compound, symmetry, method, a-axis lattice constant [Å], unit-cell parameter b [Å], unit-cell parameter c [Å], mass density [g/cm³], nearest-neighbor distance averaged over all atoms [Å], conventional unit cell angle β [deg]
MoTa2Te6, "C2/m, monoclinic", r2SCAN+rVV10, 17.70, 3.656, 8.148, 8.322, 2.723, 112.2